Computed values

Sr2ZnNBi (P2_1/m)
functional: HSE06 hybrid DFT
formation energy: -0.71 eV per atom

La2CoRh3Pt6 (C2/m)
functional: HSE06 hybrid DFT
remark: not the ground state; doubtful
formation energy: -0.76 eV per atom

SnInNi2Cu4 (Imma)
functional: SOGGA11
remark: doubtful: it includes the strain energy of another functional's geometry
formation energy: -0.03 eV per atom

GeSSe (P2_1/c)
functional: SCAN+rVV10
remark: doubtful: it includes the strain energy of another functional's geometry
formation energy: -0.34 eV per atom

PbSn2InCo2 (Cmmm)
functional: GGA-PBEsol
formation energy: 0.00 eV per atom

Pd3PtMg2 (Cmmm)
functional: optPBE-vdW
remark: doubtful: it includes the strain energy of another functional's geometry
formation energy: -0.60 eV per atom

lithium metatitanate (Li2TiO3) (C2/c)
functional: SevenNet-l3i5 (machine-learned potential)
formation energy: -2.63 eV per atom
expt.: Li2TiO3 (A): formation enthalpy = -1670.7 kJ/mol (298 K)

Al3PAs2 (C2)
functional: r2SCAN+rVV10
formation energy: -0.65 eV per atom

In2Ag8Mg (C2/m)
functional: vdW-DF-C09
remark: doubtful: it includes the strain energy of another functional's geometry
formation energy: -0.08 eV per atom

Cu2C3S3 (P-1)
functional: r2SCAN meta-GGA
formation energy: -0.03 eV per atom

Sn2Ca12SiGeO4 (Pmm2)
functional: GGA-PBEsol
formation energy: -1.63 eV per atom

Al2Ga4P3As3 (P-4m2)
functional: vdW-DF3-opt2
remark: doubtful: it includes the strain energy of another functional's geometry
formation energy: -0.42 eV per atom

InRh3Mg3 (R-3m)
functional: HSE06 hybrid DFT
formation energy: -0.66 eV per atom

Co2Sr6C6P5N (Pm)
functional: r2SCAN meta-GGA
formation energy: -0.39 eV per atom

TaHf3SiGe (Aem2)
functional: optB86b-vdW
remark: doubtful: it includes the strain energy of another functional's geometry
formation energy: -0.65 eV per atom

YBiO2I2 (P4mm), sheet, 1 layer
functional: DFT-LDA
remark: doubtful: it includes the strain energy of another functional's geometry
formation energy: -2.23 eV per atom

Al2Ag2SSe3 (C2)
functional: DFT-LDA
formation energy: -0.64 eV per atom

Sn4RhLa2 (Amm2)
functional: vdW-DF3-opt1
remark: doubtful: it includes the strain energy of another functional's geometry
formation energy: -0.75 eV per atom

ZnRuBaP (P4/nmm)
functional: r2SCAN meta-GGA
formation energy: -0.69 eV per atom

W2Cr3 (C2/m)
functional: MACE-MPA-0 (machine-learned potential)
formation energy: 0.10 eV per atom

Cu3Au (I4/mmm)
functional: r2SCAN+SOC
remark: doubtful: it includes the strain energy of another functional's geometry
formation energy: -0.05 eV per atom
expt.: Cu3Au (phase not stated): formation enthalpy = -6.84 kcal/mol, or -0.0742 eV/atom (298.15 K)

Zn2Ca2S3O (Pmm2)
functional: MACE-MPA-0 (machine-learned potential)
formation energy: -1.42 eV per atom

Ga3InP2Sb2 (C2)
functional: MS2
remark: doubtful: it includes the strain energy of another functional's geometry
formation energy: -0.21 eV per atom

Ge5SeS5 (P1)
functional: GGA-PBEsol
formation energy: -0.28 eV per atom